First-principles data

r2SCAN meta-GGA run on zinc-blende Ge₀.₅Si₀.₅, substitutional Be on the Si site, ordered model, q = -2 finished: shortest Be–Ge distance around Be (×4) = 2.24 angstrom, harmonic beryllium–germanium stretch constant for the 4 closest germanium atoms = 5.4 eV/Å²